We ran r2SCAN on AgBaMg₁₁ (#12) and found that its imaginary part of the interband dielectric function at 3 eV is 4.8 and its imaginary part of the interband dielectric function at 5 eV is 1.2.

We ran r2SCAN on Co₂MgSc₃ (#123) and found that its imaginary part of the interband dielectric function at 3 eV is 13 and its imaginary part of the interband dielectric function at 5 eV is 7.8.

We ran r2SCAN on BrClLa₄N₂ (#187) and found that its imaginary part of the interband dielectric function at 0.5 eV is 40, its imaginary part of the interband dielectric function at 0.75 eV is 31, its imaginary part of the interband dielectric function at 1 eV is 27, its imaginary part of the interband dielectric function at 1.25 eV is 16, its imaginary part of the interband dielectric function at 1.5 eV is 15 and its imaginary part of the interband dielectric function at 2 eV is 6.5.

When Mg₂NbRh₃ (#164) is calculated with r2SCAN, the imaginary part of the interband dielectric function at 3 eV is 22 and the imaginary part of the interband dielectric function at 5 eV is 9.2.